Q: What does MS-B86bl give for NiPt3 (P4/mmm) ([001] axis strained uniaxially by -0.8%)?
A: The net moment is 0.46 μB/atom.

Task: estimate the GGA-PBEsol result for Ru3Ti2Zr2N7 (R3m) (-0.5% (0001) biaxial strain).
Answer: density of states within about 0.4 eV of the Fermi level 0.374 states/eV per atom, energy relative to the unstrained cell 0.903 meV/atom and mean in-plane stress, positive in tension -2.508 GPa